DFT results

With r2SCAN+rVV10, we obtain for the reaction PH2C(CH3)3(g) → PHC(CH3)3* + H* (dissociative adsorption) at the two atoms of one dimer (bare Si and bare Si) on H/Si(001)-(2×1), H-covered everywhere but the reaction site (2.36 nm² cell) a difference in zero-point energy between the transition state and the adsorbed state of -0.09 eV, a zero-point correction to E_TS, with the separated reactants as the zero of energy of -0.05 eV, a ZPE correction to the adsorption energy of the unreacted adsorbed state of 0.05 eV and a change in zero-point energy from the separated reactants to the product of 0.01 eV.
Calculations on the etch step (*NH)3SiF + H2O(g) → (*NH)2SiF(OH) + *NH2 (H2O breaking the Si-N back bond; NH in place of three of the site's O neighbours) on α-cristobalite SiO₂(101) with 4.9 ≡Si-OH per nm² (one OH per surface Si bearing it) (1.63 nm² cell) with r2SCAN+rVV10 yield a ZPVE correction to the activation barrier from the adsorbed state of -0.09 eV, a ZPE(TS) − ZPE(separated reactants) of 0.03 eV, a ZPE correction to the adsorption energy before reaction of 0.11 eV and a ΔE_ZPE for the reaction, from isolated reactants to product of 0.12 eV.